{"formula": "C2H10As2N2O4", "sg": "C2/c, No. 15", "xc": "r2SCAN+rVV10", "energy above the convex hull [meV/atom]": 93, "cohesion energy [eV atom⁻¹]": 3.93, "volumetric mass density [g/cm^3]": 2.38}
{"formula": "K2BaFeO4", "sg": "I-4, No. 82", "xc": "r2SCAN+U", "mh* (ab plane) [m_e]": 20, "hole eff. mass (c direction) [m_e]": 28}
{"formula": "CeNbO4I", "sg": "C2/m, No. 12", "xc": "r²SCAN", "mean Bader charge on cerium atoms [e]": 2.36, "mean Bader charge on niobium atoms [e]": 2.76, "mean Bader charge on oxygen atoms [e]": -1.19, "mean Bader charge on iodine atoms [e]": -0.37}
{"formula": "W2CuAl5", "sg": "P4/mmm, No. 123", "xc": "r²SCAN", "density of states at the Fermi level [per eV per atom]": 0.092}